Simulation summary

r2SCAN run on SrNF in No. 12 finished: mean Bader charge (Sr) = 1.63 e, mean Bader charge (N) = -0.76 e, mean Bader charge (F) = -0.87 e